amorphous Ga-Zn oxide (Ga:Zn = 1:5), Zn atom (with a share of the trapped electrons; neighbours O at 1.99, 2.00 and 2.17 Å; nearest metal Ga at 2.44 Å; 1.78 Å from the defect) at an O vacancy holding one H (charge -1; as H on metal; the missing O was bonded to 1 Ga and 3 Zn; nearest metals Ga at 1.6 Å, Zn at 1.8 Å, Zn at 2.1 Å, Zn at 2.7 Å and Ga at 3.2 Å) by DFT (r2SCAN) (remark: such values missed their lab check; a learned potential made the glass; metals trap two of the electrons, and in HSE06 such forms are almost never as stable as charge +1; the sign means little, as η is near 1) => quadrupole coupling C_Q of ⁶⁷Zn 25.1 MHz, field-gradient asymmetry η 0.90
a-In–Ga–Zn–O with cation ratio In:Ga:Zn = 1:3:6, Zn atom (neighbours O at 1.93, 1.98 and 2.00 Å; H at 1.62 Å; nearest metal Zn at 2.72 Å; 1.62 Å from the defect) at an O vacancy holding one H (charge -1; as H on metal; the missing O was bonded to 1 Ga and 3 Zn; nearest metals Zn at 1.9 Å, Zn at 2.0 Å, Ga at 2.1 Å, Zn at 2.7 Å and Ga at 2.8 Å) by HSE06 on r2SCAN geometries (remark: such values missed their lab check; a learned potential made the glass; metals trap two of the electrons, and in HSE06 such forms are almost never as stable as charge +1; the sign means little, as η is near 1) => quadrupole coupling C_Q of ⁶⁷Zn -17.7 MHz, field-gradient asymmetry η 0.89
amorphous oxide of In and Zn in the atomic ratio 1:3, Zn atom (bonded to 4 O at 1.90 to 2.13 Å), pristine, quenched model 5 by HSE06 on r2SCAN geometries (remark: such values missed their lab check; a learned potential made the glass) => quadrupole coupling C_Q of ⁶⁷Zn 26.2 MHz
amorphous oxide of In and Zn in the atomic ratio 1:2, Zn atom (bonded to 4 O; 2.62 Å from the defect) at interstitial H (charge -1; as H on metal; nearest metals Zn at 1.6 Å, In at 1.9 Å, Zn at 2.1 Å, Zn at 2.6 Å and Zn at 3.2 Å) by DFT (r2SCAN) (remark: such values missed their lab check; a learned potential made the glass; usually not the lowest form at this charge) => quadrupole coupling C_Q of ⁶⁷Zn 17.0 MHz, field-gradient asymmetry η 0.37
amorphous Ga-Zn oxide (Ga:Zn = 2:1), Zn atom (bonded to 4 O; 3.26 Å from the defect) at an O vacancy (charge +2; the missing O was bonded to 3 Ga; nearest metals Ga at 2.7 Å, Ga at 2.7 Å, Ga at 3.3 Å, Zn at 3.3 Å and Ga at 3.3 Å) by LAK on r2SCAN geometries (remark: such values missed their lab check; a learned potential made the glass) => quadrupole coupling C_Q of ⁶⁷Zn 40.3 MHz
a-In–Ga–Zn–O with cation ratio In:Ga:Zn = 1:1:4, Zn atom (bonded to 4 O at 1.93 to 2.05 Å), pristine, quenched model 5 by HSE06 on r2SCAN geometries (remark: such values missed their lab check; a learned potential made the glass) => quadrupole coupling C_Q of ⁶⁷Zn 25.9 MHz
amorphous oxide of Ga and Zn in the atomic ratio 1:2, Zn atom (bonded to 4 O; 2.53 Å from the defect) at interstitial H (charge +1; as a hydroxyl; nearest metals Zn at 2.3 Å, Zn at 2.4 Å, Ga at 2.5 Å, Zn at 2.5 Å and Zn at 2.5 Å) by HSE06 on r2SCAN geometries (remark: such values missed their lab check; a learned potential made the glass) => quadrupole coupling C_Q of ⁶⁷Zn 24.1 MHz
a-In–Ga–Zn–O with cation ratio In:Ga:Zn = 2:1:3, Zn atom (bonded to 4 O; 3.66 Å from the defect) at an O vacancy holding one H (charge +1; as H on metal; the missing O was bonded to 3 In and 1 Zn; nearest metals In at 2.0 Å, Zn at 2.3 Å, In at 2.4 Å, In at 2.5 Å and Zn at 2.8 Å) by HSE06 on r2SCAN geometries (remark: such values missed their lab check; a learned potential made the glass) => quadrupole coupling C_Q of ⁶⁷Zn -18.5 MHz
a-In–Ga–Zn–O with cation ratio In:Ga:Zn = 3:2:1, Zn atom (bonded to 4 O at 1.94 to 2.04 Å), pristine, quenched model 3 by DFT (r2SCAN) (remark: such values missed their lab check; a learned potential made the glass) => quadrupole coupling C_Q of ⁶⁷Zn 9.1 MHz, field-gradient asymmetry η 0.81
amorphous oxide of In and Zn in the atomic ratio 1:5, Zn atom (bonded to 4 O at 1.89 to 2.06 Å), pristine, quenched model 3 by HSE06 on r2SCAN geometries (remark: such values missed their lab check; a learned potential made the glass) => quadrupole coupling C_Q of ⁶⁷Zn -22.0 MHz
amorphous InGaZnO4 (cooled at 3 K/ps), Zn atom (neighbours O at 1.90, 1.94, 1.98 and 2.06 Å; nearest metal Ga at 2.74 Å; 2.34 Å from the defect) at interstitial H (charge +1; as a hydroxyl; nearest metals Zn at 2.3 Å, Zn at 2.4 Å, Zn at 2.5 Å, Ga at 2.6 Å and In at 2.9 Å) by LAK on r2SCAN geometries (remark: such values missed their lab check; a learned potential made the glass; includes a lasting rearrangement of the glass) => quadrupole coupling C_Q of ⁶⁷Zn 22.9 MHz, field-gradient asymmetry η 0.68
amorphous In-Ga-Zn oxide (In:Ga:Zn = 1:3:2), Zn atom (bonded to 5 O; 2.50 Å from the defect) at an O vacancy holding two H (charge +2; as one H on metal and a hydroxyl; the missing O was bonded to 2 Ga and 2 Zn; nearest metals Zn at 1.5 Å, Ga at 1.9 Å, Zn at 2.2 Å, Ga at 2.3 Å and Ga at 3.3 Å) by LAK on r2SCAN geometries (remark: such values missed their lab check; a learned potential made the glass) => quadrupole coupling C_Q of ⁶⁷Zn -15.1 MHz